| compound | space group | system | theory | remark | E_surf [J/m2] |
|---|---|---|---|---|---|
| Ag-In-Sn compound AgInSn | P3m1 | (112̄0) facet, 6.8 Å film | DFT-PBE | - | 0.3 |
| tin germanide (SnGe) | P6₃/mmc | (101̄0) facet, 10.1 Å film | r2SCAN+SOC | doubtful: it includes the strain energy of another functional's geometry | 0.4 |
| Fe-Pt-Pd compound Fe₂PtPd | Pmmm | (110) facet, 4.3 Å film | DFT-PBE | doubtful: it includes the strain energy of another functional's geometry | 1.8 |
| MnCoAlSi | F-43m | (110) surface, 7.9 Å film | DFT-PBE | doubtful: it includes the strain energy of another functional's geometry | 2.0 |
| NiCu | P-6m2 | (11-20) surface, 3.7 Å film | DFT (LDA) | doubtful: it includes the strain energy of another functional's geometry | 2.6 |
| zinc-blende GaN (110) | F4̄3m | 9.5 Å film | DFT-PBE | doubtful: it includes the strain energy of another functional's geometry | 1.9 |
| AuTeI (001) | P2₁/c | 7.1 Å film | DFT-PBE | doubtful: it includes the strain energy of another functional's geometry | 0.1 |
| galena (PbS) | - | (001) facet, 8.8 Å film | DFT (LDA) | - | 0.4 |